AlB2N3 [P3m1], at 1.5 GPa | PBEsol on HSE06 bands+SOC | electron mobility at 300 K (mean over directions): 358.5 cm²/(V s) | electron mobility at 300 K (in the basal plane): 300.3 cm²/(V s) | electron mobility at 300 K (along c): 475.0 cm²/(V s) | hole mobility at 300 K (mean over directions): 40.41 cm²/(V s) | hole mobility at 300 K (in the basal plane): 56.11 cm²/(V s) | hole mobility at 300 K (along c): 9.019 cm²/(V s)
TiSiN2O [Cc] | PET-OMAD-S (machine-learned potential) | volume: 14.1 Å³/atom